First-principles data

At the r2SCAN level, orthorhombic IrCo2Zr2 [Immm, orthorhombic] shows a magnitude of the Co quadrupole coupling constant of 23.6 MHz and a highest ν_NQR(Co) of 5.00 MHz. At the r2SCAN level, monoclinic Ga2ZnBa8 [C2/m, monoclinic] shows a ħω_p of 1.65 eV, a root mean square (RMS) electron velocity on the Fermi surface of 2.50 ×10⁵ m/s, a ρλ of 48.0 ×10⁻¹⁶ Ω m², a minimum plasma frequency of 1.43 eV, a largest intraband plasma frequency of 1.92 eV and a ρ_0λ along the best axis of 36.9 ×10⁻¹⁶ Ω m². At the r2SCAN+U level, tetragonal InNiTeO6 [P4_2nm, tetragonal] shows a largest local spin moment inside an integration sphere of 1.21 Bohr magnetons and a relative energy of the lowest-lying non-altermagnetic spin structure (lowest altermagnet taken as zero) of -14 meV per magnetic atom. At the r2SCAN level, Cu5Al3 [Cmmm] shows a number of 3d electrons per copper atom in filled states of 9.7, a mean energy of the filled copper 3d states measured from the Fermi level of -3.94 eV, a number of 3p electrons per aluminum atom in filled states of 2.7 and a mean energy of the filled aluminum 3p states measured from the Fermi level of -4.39 eV. According to r2SCAN+rVV10 shifted to the HSE06 gap, triclinic CuAg2SrCl6 [P1, triclinic] has a static refractive index n(0) of 2.01, an electronic contribution to the dielectric constant of 4.04, a Δn(λ → ∞) of 0.336, a birefringence at 589 nm of 1.317, a photon energy at which the direct absorption coefficient reaches 1 μm⁻¹ of 1.85 eV and a theoretical optical absorption onset relative to E_g of 0.01 eV. According to r2SCAN, rhombohedral Zn9SrBa2 [R-3m, rhombohedral] has an imaginary dielectric function ε_2 (interband only) at 0.5 eV of 72, an imaginary dielectric function ε_2 (interband only) at 0.75 eV of 41, an imaginary dielectric function ε_2 (interband only) at 1 eV of 28, an imaginary dielectric function ε_2 (interband only) at 1.25 eV of 23, an imaginary dielectric function ε_2 (interband only) at 1.5 eV of 21 and an imaginary dielectric function ε_2 (interband only) at 2 eV of 18. According to r2SCAN shifted to the HSE06 gap, rhombohedral OsSc6O12 [R-3, rhombohedral] has a static refractive index n(0) of 2.30, an electronic contribution to the dielectric constant of 5.31, an index of refraction at 589 nm of 2.32, a Δn(λ → ∞) of 0.198, a birefringence at 589 nm of 0.126 and a photon energy at which the direct absorption coefficient reaches 1 μm⁻¹ of 1.44 eV. According to r2SCAN, Ta4VRu5 [P4/mmm] has a ħω_p of 4.75 eV, a root mean square (RMS) electron velocity on the Fermi surface of 3.93 ×10⁵ m/s, a ρλ of 9.86 ×10⁻¹⁶ Ω m², a minimum plasma frequency of 3.54 eV, a largest intraband plasma frequency of 5.25 eV and a ρ_0λ along the best axis of 8.34 ×10⁻¹⁶ Ω m².